Simulation summary

LiMnBr$_{4}$ (P$\bar{1}$) | r²SCAN+U+rVV10 | hole DOS mass m$_{dh}$ 3.5 m_0 | 300 K effective density of valence-band states N$_{V}$ 1.6e+20 cm^-3 | valence-band separation E$_{v1}$ − E$_{v2}$ within the VBM spin channel 0.00 eV
TiS2Cl2 (C2/m) | r²SCAN+rVV10 | hole DOS mass m$_{dh}$ 6.5 m_0 | 300 K effective density of valence-band states N$_{V}$ 4.2e+20 cm^-3 | energy spacing of the two uppermost valence bands 0.55 eV
HfTeSe$_{4}$ (C2/m) | r²SCAN+rVV10 | hole DOS mass m$_{dh}$ 0.27 m_0 | 300 K effective density of valence-band states N$_{V}$ 3.5e+18 cm^-3 | energy spacing of the two uppermost valence bands 0.82 eV
MnGaSe3 (C2/m) | r²SCAN+rVV10 | hole DOS mass m$_{dh}$ 1.2 m_0 | 300 K effective density of valence-band states N$_{V}$ 3.5e+19 cm^-3 | valence-band separation E$_{v1}$ − E$_{v2}$ within the VBM spin channel 0.22 eV
Ag$_{2}$Ti$_{2}$P$_{2}$S$_{11}$ (Pnma) | r²SCAN+rVV10 | hole DOS mass m$_{dh}$ 2.8 m_0 | 300 K effective density of valence-band states N$_{V}$ 1.2e+20 cm^-3 | energy spacing of the two uppermost valence bands 0.00 eV
C20H18CdN2O10 (P-1) | r²SCAN+rVV10 | hole DOS mass m$_{dh}$ 4.9 m_0 | 300 K effective density of valence-band states N$_{V}$ 2.7e+20 cm^-3 | energy spacing of the two uppermost valence bands 0.27 eV
LiGa(NH$_{2}$)$_{4}$ (P2$_{1}$/c) | r²SCAN+rVV10 | hole DOS mass m$_{dh}$ 12 m_0 | 300 K effective density of valence-band states N$_{V}$ 1e+21 cm^-3 | energy spacing of the two uppermost valence bands 0.00 eV
Ba(OH)Br·4H2O (P-1) | r²SCAN+rVV10 | hole DOS mass m$_{dh}$ 11 m_0 | 300 K effective density of valence-band states N$_{V}$ 8.7e+20 cm^-3 | energy spacing of the two uppermost valence bands 0.09 eV